Computed values

According to revTPSS, TiV2Sn [Ama2] (on the lattice of TiNb2Sn) has a density of states within about 0.2 eV of the Fermi level of 1.273 states/eV per atom, a spin polarisation near the Fermi level of -29.55 % and a largest spin moment on one atom of 1.305 μB.
At the MACE-MPA-0 (machine-learned potential) level, MoIr [No. 65] (remark: without LO-TO splitting) shows a highest zone-center phonon frequency of 170 cm⁻¹.